We ran r²SCAN on HSE06 geometries on a Zn–N defect pair (Zn_Ga–N_O) in InGaZnO4 (P2/m, No. 10) (Ga and Zn ordered in rows, charge +1, spin 1/2, on the O site with 2 Ga and 2 Zn at a mean 1.99 Å, about Cs symmetry, nucleus: N with 1 O at 1.35 Å, 1 Ga at 1.88 Å and 2 Zn at 2.18 to 2.20 Å, part of the defect and with the most spin) (remark: this charge is never the stable one) and found that its quadrupole coupling eQVzz/h of ¹⁴N is -4.97 MHz and its net spin on the atom (in its Voronoi cell) is 0.524 electrons. We ran r²SCAN+rVV10 on Pt(MeCp)Me3 adsorbed on Ru(0001), with a full layer of H in fcc hollows (molecular adsorption, coverage 0.99 nm⁻²) (remark: not checked against measurements) and found that its adsorption energy (negative if bound) is -0.73 eV. We ran PBEsol on HSE06 geometries on an interstitial Zn atom (Zn_i) in Si (charge +1, spin 1/2, about Td symmetry, nucleus: Si with 4 Si at 2.36 Å, 7.08 Å from the atom with the most spin, mean of 4 alike) (remark: probably depends on the cell's size) and found that its net spin on the atom (in its Voronoi cell) is 0.001 electrons. We ran PBEsol ΔSCF on r²SCAN+rVV10 geometries on an I atom (bonded to Ti; accepting an H bond from O; one of 2 alike) of intact adsorbed TiI4 on OH-terminated amorphous SiO2 (4.1 OH nm⁻²) (surface coverage 0.69 nm⁻²) (remark: not checked against measurements; one small patch, and a learned potential made the glass; the surface is metastable, as it has a lower form) and found that its core-level I 3d5/2 binding-energy shift (relative to I bonded to Ti in gaseous titanium tetraiodide) is -1.42 eV. When the reaction Mo((CH3)3CN)2(N(CH3)2)2* → Mo(CH3C(CH2)(CH3)N)((CH3)3CN)(N(CH3)2)2* + H* on Mo(110) precovered with 14.3 Zn per nm² (surface cell area 1.75 nm²) is calculated with rev-vdW-DF2 (remark: this method missed its lab check on clean surfaces' barriers), the activation barrier from the adsorbed reactant is 1.84 eV and the energy of the transition state relative to the gas-phase reactant is 0.66 eV. When a free-standing (011) film of 8 cation layers cut from polar orthorhombic (Pca21) HfO2 (polar axis c, at -1.5% biaxial strain, bare, faces named by its polarization as cut) is calculated with r²SCAN+rVV10 (remark: not checked against measurements; the film left that phase as it relaxed, and what it became depends on the search), the mean cation Bader charge in cation layer 1 (counted from the polarization's positive face) is 2.60 e, the mean cation Bader charge in cation layer 2 (counted from the polarization's positive face) is 2.63 e, the mean cation Bader charge in cation layer 3 (counted from the polarization's positive face) is 2.64 e, the mean cation Bader charge in cation layer 4 (counted from the polarization's positive face) is 2.64 e, the mean cation Bader charge in cation layer 5 (counted from the polarization's positive face) is 2.64 e and the mean cation Bader charge in cation layer 6 (counted from the polarization's positive face) is 2.64 e. When a single W atom adsorbed on monolayer 1T-HfS2 is calculated with transition-state theory on rev-vdW-DF2 with r²SCAN+rVV10's prefactor (remark: the same calculation in r2SCAN+rVV10 missed its lab check on barriers), the rate per path of hopping in the easiest direction (25 °C) is 6.1e-05 s⁻¹, the rate per path of hopping in the easiest direction (100 °C) is 0.15 s⁻¹, the rate per path of hopping in the easiest direction (250 °C) is 1000 s⁻¹ and the rate per path of hopping in the easiest direction (400 °C) is 140000 s⁻¹.